Computed values

| Crystal | Symmetry | Case | Method | Remark | Result |
|---|---|---|---|---|---|
| Ga₈P₇Sb | Cm, #8 | - | DFT (PBE) | doubtful: the gap is so narrow that the bands may be inverted | directionally averaged hole effective mass (harmonic mean) 0.204 mₑ |
| Ga₃InMg₂O₈ | R3̄m, #166 | +0.8% biaxial strain in the (0001) plane | DFT (PBEsol) | doubtful | directionally averaged hole effective mass (harmonic mean) 1.526 mₑ |
| Mo₂Se₃Te | P3m1, #156 | +1.2% biaxial strain in the (0001) plane | PBE+D3(BJ) | doubtful: the gap is so narrow that the bands may be inverted | directionally averaged hole effective mass (harmonic mean) 1.105 mₑ |
| Cu4ICl3 | P-43m | -2% biaxial strain in the (111) plane | GFN1-xTB (tight binding) | - | directionally averaged hole effective mass (harmonic mean) 1.851 mₑ; E_strain 4.602 meV atom⁻¹; mean in-plane stress σ∥ (positive = tensile) -1.601 GPa |